AlOs [No. 221], Zr substituting for Al (Zr(Al)) | r²SCAN | Bader charge on Zr: 1.67 e | Zr magnetic moment: 0 μ_B | relaxation volume: 9.0 Å^3 | closest Zr-Os contact: 2.69 Å | closest Zr-Al contact: 3.00 Å
hydroxylated m-ZrO2(-111) at a bridging OH coverage of 4.5 nm⁻², surface Zr atom (bonded to 6 O; 1.9 Å below the adsorbate-free surface's top heavy atom) beside the adsorbed product of the step O-H* + (O)2Zr(NMe2)2* → (O)3Zr(NMe2)* + HNMe2 (earlier: Zr(NMe2)4 binds at O-H and loses NMe2 as HNMe2, then the grafted group loses NMe2 as HNMe2 to another O-H), coverage 0.75 per nm² | r²SCAN on r²SCAN+rVV10 geometries (remark: the product may have lower forms) | Bader charge on Zr in the ground state: 2.61 e | QTAIM charge of Zr in the presence of the core hole, including the hole's charge: 2.65 e